Computed values

amorphous phase of In-Ga-Zn-O with 5:1:3 cation stoichiometry, In atom (bonded to 6 O; 3.64 Å from the defect) at an O vacancy holding one H (charge +1; as H on metal; the missing O was bonded to 3 In and 1 Zn; nearest metals Zn at 1.6 Å, In at 2.1 Å, In at 2.6 Å, Zn at 3.0 Å and In at 3.0 Å)
functional: r2SCAN meta-GGA
remark: such values missed their lab check, which had only other elements; a learned potential made the glass
C_Q(¹¹⁵In): 206 MHz
EFG asymmetry parameter η: 0.73

clean Mo(110), surface Mo atom (bonded to 10 Mo, and to C and Ga of the adsorbate; 0.1 Å above the adsorbate-free surface's top heavy atom) beside reacted GaMe3 (split into CH3Ga (on Mo) and 2 × CH3 (on Mo)), surface concentration Γ = 0.89 nm⁻²
functional: RPBE ΔSCF on r²SCAN+rVV10 geometries
remark: its lab check passed, but had no case like this; other products may be lower
Mo 3d5/2 core-level binding energy relative to EF (calibrated against one experimental peak): 227.80 eV
binding energy offset of the molybdenum 3d5/2 photoemission peak from the substrate's own peak: -0.09 eV

a-InGaZnO4, O atom (bonded to 3 In and 1 Ga; 2.63 Å from the defect) at interstitial H (charge -1; as H on metal; nearest metals Ga at 1.6 Å, Ga at 2.6 Å, In at 2.7 Å, Zn at 2.9 Å and Ga at 3.0 Å)
functional: LAK on r²SCAN geometries
remark: such values missed their lab check; a learned potential made the glass; usually not the lowest form at this charge
C_Q(¹⁷O): -2.26 MHz

interstitial H in amorphous In-Ga-Zn oxide (In:Ga:Zn = 2:2:1), mean over sites, Fermi level at the conduction band minimum, against ½H2
functional: HSE06 hybrid DFT
remark: a learned potential made the glass; not checked against measurements
defect formation energy, q = +1: -0.71 eV
E_form at charge -1 (only hydride sites included at charge -1): 1.18 eV